{"compound": "surface-hydroxylated m-HfO2(-111) (2.3 OH_t and 2.3 OH_br per nm²)", "system": "surface Hf atom (bonded to 6 O, and to O of the adsorbate; 1.6 Å below the adsorbate-free surface's top heavy atom) beside the adsorbed product of the step Ru(chd)(CO)3 → Ru(chd)(CO)2* + CO (chd = 1,3-cyclohexadiene), coverage 0.76 per nm²", "method": "PBEsol ΔSCF on r2SCAN+rVV10 geometries", "remark": "its lab check passed, but had no case like this; the product may have lower forms; less sure for a transition metal in a compound", "hafnium 4f7/2 core-electron binding energy shift (ΔCEBE) from the same level in the substrate [eV]": 0.28}
{"compound": "NiSi", "space_group": "#62", "system": "H trapped at a vacancy of Si", "method": "r2SCAN+rVV10 on rescaled r2SCAN geometries", "remark": "not checked against measurements", "log₁₀(N_vac/N_host) for a trapped H fraction of 0.5 at T = 100 °C": -17.9, "log₁₀(N_vac/N_host) for a trapped H fraction of 0.5 at T = 400 °C": -10.1, "log₁₀(N_vac/N_host) for a trapped H fraction of 0.5 at T = 800 °C": -6.4}
{"compound": "gas-phase dissociative ionization e⁻ + Ru(MeCp)H → RuH⁺ + MeCp + 2 e⁻", "method": "r2SCAN-D4//ωB97X-D3(BJ)", "remark": "not checked against measurements; a ground state's spin is unsure", "0 K thermochemical threshold energy [eV]": 11.98}
{"compound": "MoOCl4(ads) → MoOCl3(ads) + Cl(ads) on Mo(110) at a NH precoverage of 10.7 nm⁻²", "system": "1.12 nm² cell", "method": "rev-vdW-DF2", "remark": "this method missed its lab check on clean surfaces' barriers; the layer rearranges into a higher form than its reference, and a lower one may exist", "reaction barrier measured from the adsorbed reactant [eV]": 0.24, "saddle-point energy with respect to the gaseous reactant [eV]": -3.15}
{"compound": "gaseous GaEtCl2", "method": "PBE0-D3(BJ)", "distance from the central Ga to the ligand C atom [Å]": 1.943, "distance from the central Ga to the ligand Cl atom [Å]": 2.134, "partial charge on the central Ga from IAO population analysis [e]": 0.85, "q(Ga) of the central atom from Bader analysis [e]": 1.46}
{"compound": "initially bare Cu(111), after adsorbing 13.7 O per nm²", "system": "removal of one surface atom as CuO(g), 0.66 nm² cell", "method": "RPBE//r2SCAN+rVV10", "remark": "not checked against measurements; a rebuilt layer, which a real surface needn't reach; an upper bound; r2SCAN+rVV10's magnetism here may be an artefact", "lowest-energy removal cost among the sites examined, any ligands taken off the surface [eV]": 3.80}
{"compound": "gas-phase reaction of Co(CH2CHCH2)(CO)2 with SiH2Cl2 giving the oxidative-addition product Co(CH2CHCH2)(SiH2Cl)Cl(CO)2", "method": "ωB97X-D3(BJ)", "remark": "a species has a lower, rearranged form", "distance in the product between the formerly bonded Si and Cl atoms [Å]": 2.58, "Mayer's bond order for the ruptured silicon-chlorine bond in the reaction product": 0.31, "length of the newly formed Co–Si bond in the product [Å]": 2.26, "Mayer bond index for the Co-Si bond formed in the product": 0.72, "length of the newly formed Co–Cl bond in the product [Å]": 2.27, "Mayer bond index for the Co-Cl bond formed in the product": 0.79}
{"compound": "AlMe2Cl adsorbed on Ru(0001), with a quarter layer of O in hcp hollows (2×2)", "system": "coverage 0.99 per nm², intact", "method": "r2SCAN+rVV10", "shortest Cl_ads–Ru_surf bond distance [Å]": 2.45, "shortest Al_ads–O_surf bond distance [Å]": 1.84, "largest change in d(Al–Cl) from the free to the adsorbed molecule [Å]": 0.227, "largest change in d(Al–C) from the free to the adsorbed molecule [Å]": 0.011}
{"compound": "amorphous InGaZnO4 of low density (5.24 g/cm³)", "system": "O atom (of a hydroxyl; neighbours Zn at 2.05 Å (which has 5 O), In at 2.15 Å (6 O); H at 0.971 Å; 0.97 Å from the defect) at interstitial H (charge -1; as a hydroxyl; nearest metals Zn at 2.7 Å, In at 2.7 Å, Ga at 3.0 Å, Ga at 3.1 Å and In at 3.2 Å)", "method": "HSE06 on r2SCAN geometries", "remark": "such values missed their lab check; a learned potential made the glass; metals trap two of the electrons, and in HSE06 such forms are almost never as stable as charge +1; includes a lasting rearrangement of the glass", "¹⁷O quadrupolar coupling constant C_Q [MHz]": -6.35, "asymmetry parameter η of the electric field gradient tensor": 0.39}
{"compound": "GaMe3 adsorbed on bare α-Al2O3(0001)", "system": "coverage 0.73 per nm², intact", "method": "r2SCAN+rVV10", "remark": "not checked against measurements; at best metastable, as a reacted form is lower in r2SCAN+rVV10", "energy of adsorption, negative when adsorption is favorable [eV]": -1.80}
{"compound": "Si", "system": "Sb_Si–C_i pair, charge 0, spin 1/2, about Cs symmetry, nucleus: Si with 4 Si at 2.33 to 2.36 Å, 3.71 Å from the atom with the most spin, mean of 2 alike", "method": "HSE06", "remark": "the isotropic part lacks core polarization", "isotropic part of the ²⁹Si hyperfine tensor [MHz]": -23.2, "A_dip(²⁹Si) (A∥ = A_iso + 2A_dip) [MHz]": -3.01}
{"compound": "elementary step Nb(CH2)* → Nb* + CH2* on the Si-terminated NbSi2(10-12) slab", "method": "harmonic transition-state theory on r2SCAN+rVV10//rev-vdW-DF2", "remark": "the same calculation in rev-vdW-DF2 missed its lab check on barriers", "log₁₀ of the forward rate constant kf (s⁻¹) at 200 °C": 3.8, "log₁₀ of the forward rate constant kf (s⁻¹) at 300 °C": 5.4, "log₁₀ of the forward rate constant kf (s⁻¹) at 400 °C": 6.5}
{"compound": "reaction Rh(EtCp)(CO)2(g) + 5/4 O2(g) → Rh(s) + cyclo[C(CHCH3)CHCHCHCH](g) + 2 CO2(g) + 1/2 H2O(g)", "method": "ωB97M-V with measured sublimation enthalpies", "remark": "this method missed its lab check", "ΔrH(298 K) [eV]": -5.57}
{"compound": "AlN, layered hexagonal, buckling suppressed by constraint, B dopant on 8.33% of cation sites", "system": "clamped to the wurtzite phase's (0001) plane at 0% biaxial strain, one quasi-random Al44B4N48 cell", "method": "r2SCAN+rVV10", "remark": "not checked against measurements", "cell length a [Å]": 3.061, "c lattice parameter [Å]": 4.568}
{"compound": "stack of monoclinic ZrO2(010) between TiN(001) electrodes", "system": "interface 2", "method": "LAK", "remark": "one small model of the interface; the same calculation in HSE06 failed its lab check", "metal–dielectric conduction band offset (CBO) relative to EF [eV]": 0.38}
{"compound": "an O vacancy near the interface of amorphous HfO2 on amorphous InGa3Zn2O8", "system": "0.9 Å into the amorphous HfO2 from interface 2, at a site bonded to 2 Hf + 1 Zn", "method": "HISS", "remark": "one site in one model; a metastable level in HSE06; not converged with the cell's size; the same calculation in HSE06 missed its lab check", "E(+1/0) − EV, with EV of amorphous InGa3Zn2O8 [eV]": 3.61}